Q: What does r²SCAN give for the (11-1) surface of Sc2Cr3S12 (No. 12)?
A: The surface energy per unit area is 0.43 J/m².

Q: What does r²SCAN give for the (11-20) surface of wurtzite beryllium selenide (No. 186)?
A: The surface energy per unit area is 0.50 J/m².

Q: What does r²SCAN+rVV10 give for the (0001) surface of MgB4O7 (P6122)?
A: The surface energy per unit area is 0.72 J/m².

Task: estimate the r²SCAN result for the (10-10) surface of Ti6Mo2Ge (No. 148).
Answer: surface energy per unit area 1.95 J/m²

Task: estimate the r²SCAN+U+rVV10 result for the (10-11) surface of Cs4MnCl6 (No. 167).
Answer: surface energy per unit area 0.27 J/m²

Q: What does r²SCAN give for the (015) surface of Mn2Cu (No. 71)?
A: The surface energy per unit area is 1.85 J/m².

Q: What does r²SCAN give for the (112) surface of Fe2NiGa4 (No. 139)?
A: The surface energy per unit area is 1.63 J/m².

Task: estimate the r²SCAN result for the (011) surface of Nb5MoBiSb (Pmm2).
Answer: surface energy per unit area 2.00 J/m²

Q: What does r²SCAN give for the (010) surface of Ca3Hf2O7 (No. 36)?
A: The surface energy per unit area is 1.28 J/m².

Task: estimate the r²SCAN result for the (110) surface of Rb3LaF6 (No. 14).
Answer: surface energy per unit area 0.28 J/m²

Task: estimate the r²SCAN result for the (001) surface of Al2SiO5 (No. 12).
Answer: surface energy per unit area 0.32 J/m²

Q: What does GGA-PBEsol give for the (221) surface of Ti4O (No. 64)?
A: The surface energy per unit area is 2.13 J/m².

Task: estimate the r²SCAN result for the (111) surface of K2PtCl6-type potassium hexahydridosilicate.
Answer: surface energy per unit area 0.17 J/m²

Task: estimate the r²SCAN result for the (010) surface of Ag2CdGeS4 (Pmn21).
Answer: surface energy per unit area 0.21 J/m²

Q: What does r²SCAN give for the (112) surface of CrNb5O4 (No. 123) (no spin)?
A: The surface energy per unit area is 1.90 J/m².

Q: What does r²SCAN+rVV10 give for the (0001) surface of T2-MgAl2C2 (P-3m1)?
A: The surface energy per unit area is 1.53 J/m².

Q: What does r²SCAN give for the (11-2) surface of Zr4IrSi4 (No. 12)?
A: The surface energy per unit area is 2.02 J/m².

Task: estimate the r²SCAN+rVV10 result for the (11-20) surface of K3TlAt4 (No. 194).
Answer: surface energy per unit area 0.11 J/m²

Q: What does r²SCAN give for the (011) surface of MnGa (No. 51)?
A: The surface energy per unit area is 1.16 J/m².

Q: What does r²SCAN give for the (101) surface of CsNa7S20 (Pm)?
A: The surface energy per unit area is 0.21 J/m².

Task: estimate the r²SCAN+rVV10 result for the (11-20) surface of Cr2Al (No. 164).
Answer: surface energy per unit area 2.44 J/m²

Task: estimate the r²SCAN result for the (21-30) surface of BaCdPF (P63mc).
Answer: surface energy per unit area 0.60 J/m²

Task: estimate the GGA-PBEsol result for the (103) surface of YFe2Ge2 (No. 139).
Answer: surface energy per unit area 1.50 J/m²

Q: What does r²SCAN give for the (311) surface of Si17As12 (No. 216) (remark: may be polar)?
A: The surface energy per unit area is 0.57 J/m².